## diamond cubic Si (Fd-3m, No. 227), Sn_Si-Vac_Si pair, charge -1, spin 1/2, about C2h symmetry, nucleus: Si with 3 Si at 2.34 to 2.40 Å and 1 Sn at 2.81 Å, 3.8 Å from the atom with the most spin, mean of 2 alike
hybrid DFT (HSE06) results
remark: sensitive to the k-mesh
Voronoi atomic spin population ρ: -0.044 electrons
site-projected net spin of s character (PAW sphere): -0.007 electrons
atomic p spin population ρp (PAW sphere): -0.015 electrons
d-orbital spin population in the atom's PAW sphere: 0.001 electrons